We ran r2SCAN+U on W3O8 (space group #65) and found that its rigidity modulus is 93 GPa and its modulus of elasticity in tension is 240 GPa.
When zinc antimonite (ZnSb2O4) (space group #12) is calculated with r2SCAN+rVV10, the rigidity modulus is 24 GPa and the modulus of elasticity in tension is 60 GPa.
When Sc2Ta2C3N (space group #139) is calculated with r2SCAN, the rigidity modulus is 211 GPa and the modulus of elasticity in tension is 502 GPa.
When TiTa3B8 (space group #191) is calculated with r2SCAN, the rigidity modulus is 234 GPa and the modulus of elasticity in tension is 559 GPa.